Computed values

bare α-quartz SiO2(0001), closed by siloxane bridges, reaction HfCl4 → HfCl3* + Cl* (dissociative adsorption), 1.44 nm² cell by rev-vdW-DF2//r²SCAN+rVV10 (remark: not checked against measurements; may be largely strain) → energy change on going from the separated reactants to the product 3.02 eV